DFT results

Compound & Space group & Case & Functional & Remark & Result \\
\hline
indium monobismuthide (100) surface & #129 & 7.4 Å thin film & DFT (PBE) & doubtful & mean density of states in a window of roughly ±0.2 eV centred on E$_F$ 0.599 states/eV per atom \\
ZrTiSi2 & Pmc21 & (010) surface, 5.1 Å film & DFT (LDA) & - & mean density of states in a window of roughly ±0.2 eV centred on E$_F$ 1.177 states/eV per atom \\
CoNiSi$_2$Ti (100) surface & #119 & 3.6 Å thin film & DFT (PBE) & - & mean density of states in a window of roughly ±0.2 eV centred on E$_F$ 0.809 states/eV per atom \\
Ta2NbSi6 & C222 & (001) surface, 13.2 Å film & vdW-DF-C09 & - & mean density of states in a window of roughly ±0.2 eV centred on E$_F$ 0.670 states/eV per atom \\
ordered Zr$_{0.5}$Ti$_{0.5}$Si$_2$ (010) surface & #38 & 5.4 Å thin film & DFT (LDA) & - & mean density of states in a window of roughly ±0.2 eV centred on E$_F$ 0.830 states/eV per atom \\
WC-type tungsten mononitride & - & - & WC & - & mean density of states in a window of roughly ±0.2 eV centred on E$_F$ 0.492 states/eV per atom; average Fermi velocity 7.328 10⁵ m/s \\
ordered BaGe$_{0.5}$Si$_{0.5}$ & - & (010)-oriented slab, thickness: approx. 8 Å, indexing: ordered cell, substitution: Pb for outermost Si & DFT (PBEsol) & - & mean density of states in a window of roughly ±0.2 eV centred on E$_F$ 0.954 states/eV per atom \\
MoNb (010) surface & #65 & 4.6 Å thin film & AM05 & - & mean density of states in a window of roughly ±0.2 eV centred on E$_F$ 1.310 states/eV per atom \\
W & Im-3m & (110) surface, 11.2 Å film & DFT (LDA) & - & mean density of states in a window of roughly ±0.2 eV centred on E$_F$ 0.719 states/eV per atom \\
AuPd (10-10) surface & #166 & 6.5 Å thin film & DFT (PBE) & - & mean density of states in a window of roughly ±0.2 eV centred on E$_F$ 0.944 states/eV per atom \\
CCrS (100) surface & #31 & 5.8 Å thin film & DFT (PBE) & doubtful & mean density of states in a window of roughly ±0.2 eV centred on E$_F$ 0.723 states/eV per atom \\
TaNbCN & Cm & (010) surface, 7.5 Å film & DFT (LDA) & - & mean density of states in a window of roughly ±0.2 eV centred on E$_F$ 0.692 states/eV per atom \\
L10 IrV (110) surface & - & 9.6 Å thin film & DFT (r2SCAN) & - & mean density of states in a window of roughly ±0.2 eV centred on E$_F$ 1.064 states/eV per atom \\
In$_3$Ni$_2$ (0001) surface & #164 & 5.3 Å thin film & DFT (LDA) & - & mean density of states in a window of roughly ±0.2 eV centred on E$_F$ 0.631 states/eV per atom \\
BeTiB & P-6m2 & (11-20) surface, 4.9 Å film & DFT (LDA) & - & mean density of states in a window of roughly ±0.2 eV centred on E$_F$ 0.699 states/eV per atom \\
MoReS$_2$Se$_2$ & #12 & nanosheet, 1L nanosheet & WC & - & mean density of states in a window of roughly ±0.2 eV centred on E$_F$ 0.473 states/eV per atom \\
Mn2AlSb & P21 & - & revPBE & - & mean density of states in a window of roughly ±0.2 eV centred on E$_F$ 0.552 states/eV per atom; spin polarization near the Fermi level -30.49 %; largest local magnetic moment (spin contribution) 2.503 Bohr magnetons \\
anti-NiAs-type niobium(III) nitride (11-20) surface & - & 5.9 Å thin film & DFT (PBEsol) & - & mean density of states in a window of roughly ±0.2 eV centred on E$_F$ 0.697 states/eV per atom \\
CaP$_2$Pd$_2$ (100) surface & #139 & 6.2 Å thin film & DFT (PBEsol) & doubtful & mean density of states in a window of roughly ±0.2 eV centred on E$_F$ 0.397 states/eV per atom \\
hafnium(III) nitride & #194 & - & DFT (PBEsol) & - & mean density of states in a window of roughly ±0.2 eV centred on E$_F$ 0.256 states/eV per atom \\
scandium monophosphide & #194 & - & DFT (PBE) & - & mean density of states in a window of roughly ±0.2 eV centred on E$_F$ 0.151 states/eV per atom \\
alpha-yttrium dicarbide (100) surface & - & 5.4 Å thin film & DFT (PBEsol) & - & mean density of states in a window of roughly ±0.2 eV centred on E$_F$ 0.351 states/eV per atom \\
ordered W$_{0.5}$Mo$_{0.5}$Si$_2$ (110) surface & #67 & 7.8 Å thin film & rev-vdW-DF2 & - & mean density of states in a window of roughly ±0.2 eV centred on E$_F$ 0.453 states/eV per atom \\
L12 FePd$_3$ (111) surface & - & 8.8 Å thin film & DFT (PBE) & doubtful & mean density of states in a window of roughly ±0.2 eV centred on E$_F$ 0.828 states/eV per atom; spin polarization near the Fermi level -41.19 % \\